Simulation summary

## Co2Si-type Sr2Ge, (001) facet
r²SCAN results
r2SCAN-calculated energy of nondissociative adsorption of CH4: -0.13 eV

## Li5RhPd4In6 [F-43m, no. 216], (111) facet
r²SCAN results
r2SCAN-calculated energy of nondissociative adsorption of CH4: -0.11 eV